Relaxed structures from a DFT study of CH3CH(CH)NCHCNC(CH3)CH3 adsorbed on Co/Si-terminated CoSi2(110)

They can include metastable forms and reference structures, such as a clean host or a free molecule. Learned potentials proposed many of the starting structures, and made any amorphous part.

A slab (C8Co40H12N2Si80), relaxed in rev-vdW-DF2 with the first 72 atoms held:
142
Lattice="13.1029 0 0 -4.3676 12.3535 0 0 0 25" pbc="T T F"
Co 0 0 6
Co 6.551 0 6
Si 2.184 0.772 6
Si 8.735 0.772 6
Si 0 2.316 6
Si 6.551 2.316 6
Co 2.184 3.088 6
Co 8.735 3.088 6
Si 4.368 3.861 6
Si 10.919 3.861 6
Si 2.184 5.405 6
Si 8.735 5.405 6
Co -2.184 6.177 6
Co 4.368 6.177 6
Si 0 6.949 6
Si 6.551 6.949 6
Si -2.184 8.493 6
Si 4.368 8.493 6
Co 0 9.265 6
Co 6.552 9.265 6
Si 2.184 10.037 6
Si 8.735 10.037 6
Si 0 11.581 6
Si 6.551 11.581 6
Co 3.276 0 7.891
Co 9.827 0 7.891
Si 5.46 0.772 7.891
Si 12.011 0.772 7.891
Si 3.276 2.316 7.891
Si 9.827 2.316 7.891
Co -1.092 3.088 7.891
Co 5.459 3.088 7.891
Si 1.092 3.861 7.891
Si 7.643 3.861 7.891
Si -1.092 5.405 7.891
Si 5.46 5.405 7.891
Co 1.092 6.177 7.891
Co 7.643 6.177 7.891
Si 3.276 6.949 7.891
Si 9.827 6.949 7.891
Si 1.092 8.493 7.891
Si 7.643 8.493 7.891
Co -3.276 9.265 7.891
Co 3.276 9.265 7.891
Si -1.092 10.037 7.891
Si 5.46 10.037 7.891
Si -3.276 11.581 7.891
Si 3.276 11.581 7.891
Co 0 0 9.783
Co 6.551 0 9.783
Si 2.184 0.772 9.783
Si 8.735 0.772 9.783
Si 0 2.316 9.783
Si 6.551 2.316 9.783
Co 2.184 3.088 9.783
Co 8.735 3.088 9.783
Si 4.368 3.861 9.783
Si 10.919 3.861 9.783
Si 2.184 5.405 9.783
Si 8.735 5.405 9.783
Co -2.184 6.177 9.783
Co 4.368 6.177 9.783
Si 0 6.949 9.783
Si 6.551 6.949 9.783
Si -2.184 8.493 9.783
Si 4.368 8.493 9.783
Co 0 9.265 9.783
Co 6.552 9.265 9.783
Si 2.184 10.037 9.783
Si 8.735 10.037 9.783
Si 0 11.581 9.783
Si 6.551 11.581 9.783
Si 9.873 2.348 11.629
Co -1.069 3.117 11.64
Si 7.651 3.915 11.633
Co 1.104 6.177 11.613
Co 7.651 6.21 11.626
Co 3.275 9.253 11.606
Co 9.786 9.276 11.631
Co -1.073 12.343 11.635
Si 5.485 0.715 11.736
Si 12.03 0.802 11.662
Si 3.255 2.306 11.699
Co 5.484 3.039 11.734
Si 1.119 3.863 11.704
Si -1.093 5.441 11.708
Si 5.459 5.401 11.675
Si 3.291 6.923 11.692
Si 9.849 6.962 11.707
Si 1.059 8.491 11.694
Si 7.59 8.518 11.746
Si -1.109 10.005 11.687
Si -3.273 11.59 11.677
Si 3.239 11.559 11.718
Si 5.476 9.99 11.754
Co 5.439 12.341 11.767
Co 8.753 3.147 13.444
Co 0.024 0.004 13.518
Si 2.211 0.771 13.544
Si 8.682 0.903 13.48
Si -0.002 2.307 13.523
Si 4.308 3.898 13.467
Si 10.915 3.921 13.519
Si 6.574 6.863 13.526
Si 4.227 8.456 13.544
Si 2.152 9.873 13.542
Si -0.086 11.521 13.539
Si 6.607 2.355 13.598
Co 2.181 3.103 13.585
Si 2.139 5.439 13.573
Si 8.773 5.448 13.552
Co 4.373 6.16 13.568
Co -2.141 6.26 13.596
Si 0.088 6.88 13.558
Si -2.304 8.571 13.581
Co -0.074 9.2 13.586
Si 8.724 10.041 13.563
Si 6.62 11.63 13.558
Co 6.484 9.143 13.727
Co 2.086 12.169 13.692
N 8.161 0.075 15.022
C 6.106 1.306 15.04
C 5.755 11 15.13
H 5.124 1.428 15.509
N 6.373 9.804 15.563
C 4.53 11.392 15.594
C 7.22 0.812 15.948
H 8.389 2.631 16.165
H 7.326 7.531 16.22
H 4.035 10.853 16.412
H 6.805 0.032 16.615
C 6.845 9.562 16.744
C 7.939 1.853 16.804
C 7.526 8.263 17.013
H 8.618 8.424 17.064
H 8.733 1.386 17.408
H 7.219 2.336 17.482
H 6.544 11.57 17.487
C 6.793 10.567 17.855
H 7.216 7.854 17.986
H 7.765 10.593 18.37
H 6.043 10.272 18.608

A slab (C8Co40H12N2Si80), relaxed in rev-vdW-DF2 with the first 72 atoms held:
142
Lattice="13.1029 0 0 -4.3676 12.3535 0 0 0 25" pbc="T T F"
Co 0 0 6
Co 6.551 0 6
Si 2.184 0.772 6
Si 8.735 0.772 6
Si 0 2.316 6
Si 6.551 2.316 6
Co 2.184 3.088 6
Co 8.735 3.088 6
Si 4.368 3.861 6
Si 10.919 3.861 6
Si 2.184 5.405 6
Si 8.735 5.405 6
Co -2.184 6.177 6
Co 4.368 6.177 6
Si 0 6.949 6
Si 6.551 6.949 6
Si -2.184 8.493 6
Si 4.368 8.493 6
Co 0 9.265 6
Co 6.552 9.265 6
Si 2.184 10.037 6
Si 8.735 10.037 6
Si 0 11.581 6
Si 6.551 11.581 6
Co 3.276 0 7.891
Co 9.827 0 7.891
Si 5.46 0.772 7.891
Si 12.011 0.772 7.891
Si 3.276 2.316 7.891
Si 9.827 2.316 7.891
Co -1.092 3.088 7.891
Co 5.459 3.088 7.891
Si 1.092 3.861 7.891
Si 7.643 3.861 7.891
Si -1.092 5.405 7.891
Si 5.46 5.405 7.891
Co 1.092 6.177 7.891
Co 7.643 6.177 7.891
Si 3.276 6.949 7.891
Si 9.827 6.949 7.891
Si 1.092 8.493 7.891
Si 7.643 8.493 7.891
Co -3.276 9.265 7.891
Co 3.276 9.265 7.891
Si -1.092 10.037 7.891
Si 5.46 10.037 7.891
Si -3.276 11.581 7.891
Si 3.276 11.581 7.891
Co 0 0 9.783
Co 6.551 0 9.783
Si 2.184 0.772 9.783
Si 8.735 0.772 9.783
Si 0 2.316 9.783
Si 6.551 2.316 9.783
Co 2.184 3.088 9.783
Co 8.735 3.088 9.783
Si 4.368 3.861 9.783
Si 10.919 3.861 9.783
Si 2.184 5.405 9.783
Si 8.735 5.405 9.783
Co -2.184 6.177 9.783
Co 4.368 6.177 9.783
Si 0 6.949 9.783
Si 6.551 6.949 9.783
Si -2.184 8.493 9.783
Si 4.368 8.493 9.783
Co 0 9.265 9.783
Co 6.552 9.265 9.783
Si 2.184 10.037 9.783
Si 8.735 10.037 9.783
Si 0 11.581 9.783
Si 6.551 11.581 9.783
Si 3.322 2.343 11.633
Co 5.489 3.105 11.63
Si 1.106 3.913 11.628
Co 7.668 6.143 11.63
Co 1.11 6.208 11.642
Co 3.271 9.276 11.612
Co 9.81 9.281 11.634
Co 5.45 12.35 11.608
Co 3.219 0.008 11.731
Si 12.005 0.732 11.721
Si 5.454 0.767 11.674
Si 7.685 3.82 11.744
Si -1.07 5.432 11.661
Si 5.466 5.43 11.706
Si 3.311 6.96 11.708
Si 9.835 6.955 11.677
Si 1.085 8.521 11.705
Si 7.618 8.466 11.687
Si -1.096 10.015 11.699
Si 5.467 10.005 11.693
Si -3.339 11.588 11.739
Si 3.247 11.586 11.691
Si 9.78 2.318 11.753
Co 12.01 3.064 11.771
Co 2.23 3.131 13.446
Si 8.743 0.629 13.543
Si 0.137 2.316 13.505
Si 6.475 2.301 13.519
Si 4.388 3.911 13.546
Si 2.243 5.421 13.517
Co -2.186 6.204 13.518
Si -0.009 6.947 13.52
Si -2.198 8.521 13.546
Si 8.703 9.936 13.539
Si 0.051 11.539 13.466
Si 6.405 11.492 13.542
Si 2.21 0.845 13.6
Si 10.954 3.946 13.564
Si 8.746 5.398 13.561
Co 4.433 6.245 13.596
Si 6.667 6.859 13.581
Si 4.271 8.553 13.559
Co 6.511 9.171 13.586
Co 0.012 9.269 13.586
Si 2.23 10.003 13.572
Co 2.164 12.347 13.566
Co 8.647 2.99 13.721
Co 8.59 12.202 13.698
C 1.381 0.013 15.029
N -0.482 1.506 15.032
C 10.634 2.908 15.124
H -2.549 11.473 15.488
C 11.39 1.865 15.584
N 9.301 3.099 15.556
C 0.581 0.919 15.956
H 6.841 3.286 16.19
H 11 1.217 16.374
H 1.172 1.768 16.357
C 8.915 3.451 16.74
H 8.069 11.688 16.792
C 7.464 3.671 17.007
C -0.005 0.146 17.133
H 7.268 4.753 17.108
H 10.91 3.79 17.502
H -3.535 12.047 17.684
H 12.553 0.794 17.833
C 9.876 3.709 17.86
H 7.167 3.2 17.957
H 9.592 4.637 18.38
H 9.824 2.9 18.607

A slab (C8Co40H12N2Si80), relaxed in rev-vdW-DF2 with the first 72 atoms held:
142
Lattice="13.1029 0 0 -4.3676 12.3535 0 0 0 25" pbc="T T F"
Co 0 0 6
Co 6.551 0 6
Si 2.184 0.772 6
Si 8.735 0.772 6
Si 0 2.316 6
Si 6.551 2.316 6
Co 2.184 3.088 6
Co 8.735 3.088 6
Si 4.368 3.861 6
Si 10.919 3.861 6
Si 2.184 5.405 6
Si 8.735 5.405 6
Co -2.184 6.177 6
Co 4.368 6.177 6
Si 0 6.949 6
Si 6.551 6.949 6
Si -2.184 8.493 6
Si 4.368 8.493 6
Co 0 9.265 6
Co 6.552 9.265 6
Si 2.184 10.037 6
Si 8.735 10.037 6
Si 0 11.581 6
Si 6.551 11.581 6
Co 3.276 0 7.891
Co 9.827 0 7.891
Si 5.46 0.772 7.891
Si 12.011 0.772 7.891
Si 3.276 2.316 7.891
Si 9.827 2.316 7.891
Co -1.092 3.088 7.891
Co 5.459 3.088 7.891
Si 1.092 3.861 7.891
Si 7.643 3.861 7.891
Si -1.092 5.405 7.891
Si 5.46 5.405 7.891
Co 1.092 6.177 7.891
Co 7.643 6.177 7.891
Si 3.276 6.949 7.891
Si 9.827 6.949 7.891
Si 1.092 8.493 7.891
Si 7.643 8.493 7.891
Co -3.276 9.265 7.891
Co 3.276 9.265 7.891
Si -1.092 10.037 7.891
Si 5.46 10.037 7.891
Si -3.276 11.581 7.891
Si 3.276 11.581 7.891
Co 0 0 9.783
Co 6.551 0 9.783
Si 2.184 0.772 9.783
Si 8.735 0.772 9.783
Si 0 2.316 9.783
Si 6.551 2.316 9.783
Co 2.184 3.088 9.783
Co 8.735 3.088 9.783
Si 4.368 3.861 9.783
Si 10.919 3.861 9.783
Si 2.184 5.405 9.783
Si 8.735 5.405 9.783
Co -2.184 6.177 9.783
Co 4.368 6.177 9.783
Si 0 6.949 9.783
Si 6.551 6.949 9.783
Si -2.184 8.493 9.783
Si 4.368 8.493 9.783
Co 0 9.265 9.783
Co 6.552 9.265 9.783
Si 2.184 10.037 9.783
Si 8.735 10.037 9.783
Si 0 11.581 9.783
Si 6.551 11.581 9.783
Si 9.861 2.375 11.644
Co -1.073 3.117 11.646
Co 1.102 6.185 11.615
Co 7.642 6.187 11.623
Co 3.28 9.259 11.608
Co 9.779 9.264 11.642
Si 5.471 0.71 11.694
Si 12.042 0.803 11.666
Si 3.259 2.316 11.69
Co 5.479 3.058 11.719
Si 1.114 3.867 11.701
Si 7.65 3.875 11.683
Si -1.092 5.44 11.707
Si 5.452 5.407 11.685
Si 3.291 6.928 11.692
Si 9.842 6.951 11.697
Si 1.07 8.503 11.698
Si 7.584 8.502 11.746
Si -1.11 10.011 11.698
Si -3.278 11.575 11.677
Si 3.266 11.554 11.691
Co -1.083 12.338 11.661
Co 5.471 12.349 11.736
Si 5.481 9.992 11.757
Si 8.725 0.932 13.39
Si 2.178 0.798 13.51
Si -0.009 2.297 13.526
Si 4.312 3.891 13.488
Si 10.897 3.888 13.508
Si 8.755 5.486 13.54
Si 6.57 6.857 13.534
Si 4.223 8.454 13.546
Si 0.046 11.553 13.524
Co -4.348 12.343 13.527
Si 6.457 2.232 13.577
Co 2.178 3.106 13.581
Co 8.729 3.177 13.569
Si 2.131 5.445 13.568
Co -2.16 6.236 13.585
Co 4.362 6.16 13.575
Si 0.068 6.9 13.558
Si -2.265 8.547 13.566
Co -0.046 9.223 13.574
Si 2.175 9.911 13.564
Si 8.705 10.029 13.571
Si 6.602 11.614 13.554
Co 2.226 12.259 13.605
Co 6.474 9.138 13.725
N 8.193 0.312 15.003
C 7.445 2.665 15.088
C 5.666 11.087 15.136
N 6.228 9.851 15.549
C 4.467 11.548 15.585
H 7.194 3.538 15.703
C 7.838 1.454 15.93
H 7.09 7.538 16.209
H 9.914 1.991 16.289
H 3.919 11.042 16.391
H 6.969 1.117 16.529
C 6.634 9.571 16.747
C 9.003 1.775 16.869
C 7.258 8.246 17.029
H 8.348 8.373 17.157
H 8.755 2.666 17.463
H 6.435 11.58 17.517
H 9.204 0.946 17.561
C 6.561 10.553 17.878
H 6.87 7.829 17.971
H 5.717 10.312 18.546
H 7.476 10.482 18.484

A slab (C8Co40H12N2Si80), relaxed in rev-vdW-DF2 with the first 72 atoms held:
142
Lattice="13.1029 0 0 -4.3676 12.3535 0 0 0 25" pbc="T T F"
Co 0 0 6
Co 6.551 0 6
Si 2.184 0.772 6
Si 8.735 0.772 6
Si 0 2.316 6
Si 6.551 2.316 6
Co 2.184 3.088 6
Co 8.735 3.088 6
Si 4.368 3.861 6
Si 10.919 3.861 6
Si 2.184 5.405 6
Si 8.735 5.405 6
Co -2.184 6.177 6
Co 4.368 6.177 6
Si 0 6.949 6
Si 6.551 6.949 6
Si -2.184 8.493 6
Si 4.368 8.493 6
Co 0 9.265 6
Co 6.552 9.265 6
Si 2.184 10.037 6
Si 8.735 10.037 6
Si 0 11.581 6
Si 6.551 11.581 6
Co 3.276 0 7.891
Co 9.827 0 7.891
Si 5.46 0.772 7.891
Si 12.011 0.772 7.891
Si 3.276 2.316 7.891
Si 9.827 2.316 7.891
Co -1.092 3.088 7.891
Co 5.459 3.088 7.891
Si 1.092 3.861 7.891
Si 7.643 3.861 7.891
Si -1.092 5.405 7.891
Si 5.46 5.405 7.891
Co 1.092 6.177 7.891
Co 7.643 6.177 7.891
Si 3.276 6.949 7.891
Si 9.827 6.949 7.891
Si 1.092 8.493 7.891
Si 7.643 8.493 7.891
Co -3.276 9.265 7.891
Co 3.276 9.265 7.891
Si -1.092 10.037 7.891
Si 5.46 10.037 7.891
Si -3.276 11.581 7.891
Si 3.276 11.581 7.891
Co 0 0 9.783
Co 6.551 0 9.783
Si 2.184 0.772 9.783
Si 8.735 0.772 9.783
Si 0 2.316 9.783
Si 6.551 2.316 9.783
Co 2.184 3.088 9.783
Co 8.735 3.088 9.783
Si 4.368 3.861 9.783
Si 10.919 3.861 9.783
Si 2.184 5.405 9.783
Si 8.735 5.405 9.783
Co -2.184 6.177 9.783
Co 4.368 6.177 9.783
Si 0 6.949 9.783
Si 6.551 6.949 9.783
Si -2.184 8.493 9.783
Si 4.368 8.493 9.783
Co 0 9.265 9.783
Co 6.552 9.265 9.783
Si 2.184 10.037 9.783
Si 8.735 10.037 9.783
Si 0 11.581 9.783
Si 6.551 11.581 9.783
Si 9.847 2.296 11.64
Co 12.002 3.091 11.631
Co 1.093 6.203 11.619
Co -3.257 9.259 11.646
Co 3.284 9.251 11.62
Co 5.449 12.351 11.603
Co 3.247 0.032 11.739
Si 5.466 0.734 11.687
Si 12.005 0.766 11.676
Si 3.213 2.318 11.706
Co 5.443 3.075 11.721
Si 1.074 3.882 11.653
Si 7.67 3.865 11.712
Si -1.082 5.402 11.671
Si 5.461 5.42 11.694
Si 3.289 6.94 11.701
Si 9.843 6.933 11.721
Si 1.093 8.514 11.707
Si 7.661 8.524 11.68
Si -1.069 10.036 11.701
Si 5.451 10.036 11.668
Si -3.297 11.575 11.677
Si 3.274 11.564 11.685
Co 7.65 6.184 11.78
Si 6.703 2.181 13.373
Si -0.07 2.287 13.538
Co 8.821 2.972 13.492
Si 4.228 3.875 13.454
Si 2.143 5.409 13.538
Co -2.075 6.187 13.53
Si 6.491 7.089 13.506
Si -2.139 8.498 13.501
Co 6.52 9.338 13.514
Si 8.709 10.057 13.512
Si 0.046 11.533 13.479
Si 6.522 11.63 13.538
Co 8.711 12.351 13.527
Si 8.791 0.666 13.593
Co 2.087 3.134 13.562
Si 10.961 3.865 13.58
Si 8.841 5.329 13.626
Co 4.351 6.13 13.611
Si 0.085 6.94 13.555
Si 4.339 8.486 13.59
Co 0.041 9.26 13.599
Si 2.274 9.946 13.581
Co 2.212 12.267 13.575
Si 2.151 0.708 13.702
C 5.514 5.513 15.037
C 2.669 1.892 15.064
N 6.703 6.155 15.055
N 4.598 3.377 15.186
H 4.75 1.321 15.36
C 8.051 5.732 15.45
H 8.653 7.835 15.52
C 4.042 2.104 15.705
H 1.871 1.943 15.822
C 5.207 4.351 15.834
H 7.652 3.619 15.917
C 8.748 6.917 16.117
H 9.821 6.707 16.252
C 8.133 4.509 16.354
H 9.192 4.259 16.517
H 5.447 4.265 16.898
H 8.295 7.105 17.107
C 3.987 2.067 17.226
H 7.684 4.718 17.341
H 3.578 1.096 17.538
H 3.329 2.86 17.614
H 4.984 2.171 17.679
